First-principles data

At the B2GP-PLYP-D3(BJ)//ωB97X-D3(BJ) level, the gas-phase dissociative electron attachment e⁻ + tBuSH → CH3C(CH2)(CH3)SH⁻ (as loosely held pieces) + H (parent molecule: tert-butanethiol) (remark: not checked against measurements) shows a thermochemical threshold at 0 K of 1.99 eV.

At the HSE06 on r2SCAN geometries level, a Zn atom (bonded to 4 O; 3.84 Å from the defect) (the lower in coupling of 2 such) at an O vacancy holding one H (charge -1; as H on metal; the missing O was bonded to 2 Ga and 1 Zn; nearest metals Ga at 1.8 Å, Zn at 2.0 Å, Ga at 2.4 Å, Zn at 2.5 Å and Zn at 3.1 Å) in a-InGaZnO (In:Ga:Zn = 1:3:6) (remark: such values missed their lab check; a learned potential made the glass; it may ionize in a larger cell; metals trap two of the electrons, and in HSE06 such forms are almost never as stable as charge +1) shows a C_Q (e²qQ/h) of ⁶⁷Zn of -18.0 MHz.

According to rev-vdW-DF2, substitutional O at the Ni site 1.4 Å below the Al-terminated NiAl(100) surface (oxygen relaxes away from the ideal site) (remark: this method missed its lab check on pure metals) has an E_seg (vs. equivalent site 4.3 Å deep, negative when this site is preferred) of -2.09 eV.

At the hybrid DFT (HSE06) level, an interstitial H atom near the interface of a HfO2 layer on Si(001) (3.7 Å into the Si from interface 1, the upper (001) face of Si against HfO2, bonded to 2 Si at charge +1, bonded to 1 Si at charge -1, Fermi level at the VBM of Si, against H2 molecules) (remark: one site in one model; its depth differs with its charge; not checked against measurements) shows a defect formation energy E_f for q = -1 of 2.37 eV.

At the transition-state theory on ωB97M-V//r2SCAN+rVV10 level, the etch step *HfF4 + HCl(g) → *HfF4-Cl + H (on 1 O) (HCl splitting its H-Cl bond) on HfO2(-111) (monoclinic, fluorinated surface, 18.3 F/nm²) (initial bond lengths at one Hf site: Hf–O 1.96, 1.98, 2.22 Å, Hf–F 2.01, 2.05, 2.14, 2.34 Å, cell area 1.31 nm²) (remark: not checked against measurements; the surface is metastable, as it has a lower form) shows a log10 of the reaction rate per free site (s⁻¹) from the gas at 1 Torr and 25 °C of -11.8, a log10 of the reaction rate per free site (s⁻¹) from the gas at 1 Torr and 250 °C of -5.8, a log10 of the reaction rate per free site (s⁻¹) from the gas at 1 Torr and 600 °C of -2.6, a log10 of the rate constant (s⁻¹) from the adsorbed state at 25 °C of -7.1, a log10 of the rate constant (s⁻¹) from the adsorbed state at 250 °C of 1.1 and a log10 of the rate constant (s⁻¹) from the adsorbed state at 600 °C of 5.5.

According to scalar-relativistic PBE0, an isolated pair of neutral Mg and La atoms (lowest electronic state found, relative to the separate atoms) (remark: not checked against measurements) has a potential energy of interaction with the atoms 0.25 Å apart of 7182.7 eV, a potential energy of interaction with the atoms 0.3 Å apart of 4775.2 eV, a potential energy of interaction with the atoms 0.35 Å apart of 3279.3 eV, a potential energy of interaction with the atoms 0.4 Å apart of 2298.6 eV, a potential energy of interaction with the atoms 0.45 Å apart of 1657.9 eV and a potential energy of interaction with the atoms 0.5 Å apart of 1231.9 eV.

At the scalar-relativistic ωB97M-V level, an isolated neutral Li–Pb atom pair (energy: CM frame, scattering: classical, potential: repulsive part, state: lowest found) (remark: not checked against measurements) shows a MTCS at 100 eV of 2.46 Å², a MTCS at 300 eV of 1.31 Å², a MTCS at 1000 eV of 0.573 Å² and a MTCS at 3000 eV of 0.241 Å².

According to DFT (r2SCAN), Mg on Zn's site next to interstitial O in InGaZnO4 (P2/m) (Ga and Zn ordered in rows, charge -2) has a QTAIM charge of a single Ga atom 3.6 Å away from the defect centre of 1.91 e.

According to r2SCAN+rVV10//rev-vdW-DF2, N2 adsorbed on Si-terminated HfSi(210) (axes b < c < a) (remark: the same calculation in rev-vdW-DF2 missed its lab check) has a surface binding energy of the adsorbate, E_b (negative if bound) of -0.74 eV and a formation energy relative to NH3(g) and H2(g) of 1.24 eV.

According to r2SCAN on r2SCAN+rVV10 geometries, a surface Si atom (bonded to H and 3 Si; 1.7 Å below the surface's top heavy atom; one of 4 alike) of (2×1)-reconstructed Si(100) surface with one Si–NH2 and one Si–H per dimer, all Si–NH2 on the same side of the row has a ground-state QTAIM charge of Si of 0.54 e and a Bader charge of Si with the core hole (hole charge included) of -0.72 e.

According to r2SCAN+rVV10, a rhodium dopant on a boron site in h-boron nitride (P63/mmc, No. 194) (remark: this charge state isn't settled) has a nearest-neighbour Rh–N distance, charge state -2 of 1.99 Å and an off-center displacement of Rh (charge state -2) of 1.27 Å.

According to RPBE//rev-vdW-DF2, atomic F adlayer on Mo(321) (1.11 nm² of surface per periodic cell) (remark: the surface itself rearranges; may be far too high, as forms that rebuild the surface were set aside) has a mean reaction energy per adsorbate for forming the adlayer from F2(g), at 21.6 nm⁻² of -3.06 eV and a mean reaction energy per adsorbate for forming the adlayer from F2(g), at 23.4 nm⁻² of -2.96 eV.

At the r2SCAN on HSE06 geometries level, an arsenic dopant on a zirconium site in monoclinic zirconium oxide (charge -2, spin 1/2, about C1 symmetry, nucleus: O with 1 As at 1.85 Å and 2 Zr at 2.04 to 2.19 Å, 1.85 Å from the atom with the most spin) (remark: this charge is never the stable one) shows a ¹⁷O C_Q of -3.99 MHz and a spin-up minus spin-down electron count in the atom's Voronoi cell of 0.064 electrons.

According to CCSD(T)//ωB97X-D3(BJ), the gas-phase dissociative electron attachment e⁻ + InMeBr → InBr⁻ + CH3 (remark: not checked against measurements) has a thermochemical threshold at 0 K of 0.01 eV.

According to PBEsol on HSE06 geometries, interstitial H (charge +1; 1.4 Å into the Si from the interface; nearest its centre are H at 0.0 Å, Si at 1.6 Å and Si at 1.6 Å) in a stack of Si(110) with an overlayer of SiO2 (remark: atoms' shifts narrowly missed their lab check; one small model of the interface) has a change in Si 2p binding energy on introducing the defect (initial-state model, single atom, higher in value of 2 kinds of site 4.1 Å from the defect centre) of 0.44 eV and an O 1s ΔBE due to the defect (initial state, single atom, r = 4.1 Å from the defect centre) of 0.26 eV.

At the HSE06-D3(BJ)//r2SCAN+rVV10 with a ωB97M-V cluster correction level, the reaction H(g) + CH3* → CH4(g) (abstraction by a radical) at a surface Si atom on otherwise H-saturated 4H-SiC(0001) (next to an H-covered Si atom, in-plane cell area 0.98 nm²) (remark: r2SCAN+rVV10 missed its lab check on barriers) shows an activation energy from the adsorbed state of 1.16 eV, a TS energy vs. separated reactants of 1.17 eV and a backward barrier from the adsorbed products of 1.92 eV.